Computed values

formula & symmetry & system & method & result \\
\hline
cubic CuNiP & F$\bar{4}$3m & - & PBEsol+DMFT & max. long-lived d moment (PM state) 0.075 Bohr magnetons; highest instantaneous on-site magnetic moment of the d electrons 0.995 Bohr magnetons; quasiparticle mass enhancement 1.241 \\
cubic Zr$_{3}$TiO$_{8}$ & P$\bar{4}$3m & biaxially strained by -1.6% in the (001) plane & PBEsol+DMFT & max. long-lived d moment (PM state) 0.022 Bohr magnetons; highest instantaneous on-site magnetic moment of the d electrons 1.180 Bohr magnetons \\
cubic chromium diselenide & Pa$\bar{3}$ & - & PBEsol+DMFT & max. long-lived d moment (PM state) 3.067 Bohr magnetons; highest instantaneous on-site magnetic moment of the d electrons 3.358 Bohr magnetons \\
orthorhombic WRhPt & Imm2 & - & PBEsol+DMFT & max. long-lived d moment (PM state) 0.067 Bohr magnetons; highest instantaneous on-site magnetic moment of the d electrons 1.253 Bohr magnetons; quasiparticle mass enhancement 1.050 \\
cubic AgNiP & F$\bar{4}$3m & fixed CuNiP cell & PBEsol+DMFT & max. long-lived d moment (PM state) 0.061 Bohr magnetons; highest instantaneous on-site magnetic moment of the d electrons 0.965 Bohr magnetons; quasiparticle mass enhancement 1.196 \\
hexagonal iron monotelluride & P6$_{3}$/mmc & - & PBEsol+DMFT & max. long-lived d moment (PM state) 2.115 Bohr magnetons; highest instantaneous on-site magnetic moment of the d electrons 2.499 Bohr magnetons \\
tetragonal NbRh$_{3}$Al$_{2}$ & P4/mmm & - & PBEsol+DMFT & max. long-lived d moment (PM state) 0.106 Bohr magnetons; highest instantaneous on-site magnetic moment of the d electrons 1.722 Bohr magnetons; quasiparticle mass enhancement 1.111 \\
Fe2Pd3Ni & C2/m & - & PBEsol+DMFT & max. long-lived d moment (PM state) 2.819 Bohr magnetons; highest instantaneous on-site magnetic moment of the d electrons 2.956 Bohr magnetons \\
half-Heusler ZrCoBi & - & uniaxial strain ∥ [110]: -1% & PBEsol+DMFT & max. long-lived d moment (PM state) 0.039 Bohr magnetons; highest instantaneous on-site magnetic moment of the d electrons 1.353 Bohr magnetons \\
cubic VPd$_{3}$ & Pm$\bar{3}$m & - & PBEsol+DMFT & max. long-lived d moment (PM state) 1.721 Bohr magnetons; highest instantaneous on-site magnetic moment of the d electrons 2.438 Bohr magnetons; quasiparticle mass enhancement 2.579 \\
cubic MnIr$_{2}$Al & Fm$\bar{3}$m & fixed MnCo$_{2}$Al cell & PBEsol+DMFT & max. long-lived d moment (PM state) 3.300 Bohr magnetons; highest instantaneous on-site magnetic moment of the d electrons 3.503 Bohr magnetons \\
hexagonal VNbCSn & P$\bar{6}$m2 & - & PBEsol+DMFT & max. long-lived d moment (PM state) 0.241 Bohr magnetons; highest instantaneous on-site magnetic moment of the d electrons 1.839 Bohr magnetons; quasiparticle mass enhancement 1.210 \\
rhombohedral Ir$_{2}$TiAl$_{4}$ & R$\bar{3}$m & fixed Ir$_{2}$CuAl$_{4}$ cell & PBEsol+DMFT & max. long-lived d moment (PM state) 0.100 Bohr magnetons; highest instantaneous on-site magnetic moment of the d electrons 1.594 Bohr magnetons; quasiparticle mass enhancement 1.073 \\
cubic LiTiIrSn & F$\bar{4}$3m & - & PBEsol+DMFT & max. long-lived d moment (PM state) 0.000 Bohr magnetons; highest instantaneous on-site magnetic moment of the d electrons 1.605 Bohr magnetons \\
α-titanium & - & shear strain of +5.4% between the [0001] and [11$\bar{2}$0] directions & PBEsol+DMFT & max. long-lived d moment (PM state) 0.156 Bohr magnetons; highest instantaneous on-site magnetic moment of the d electrons 1.680 Bohr magnetons; quasiparticle mass enhancement 1.214 \\
TaV & Pm-3m & 1 + 1 superlattice & PBEsol+DMFT & max. long-lived d moment (PM state) 0.507 Bohr magnetons; highest instantaneous on-site magnetic moment of the d electrons 1.917 Bohr magnetons; quasiparticle mass enhancement 1.322 \\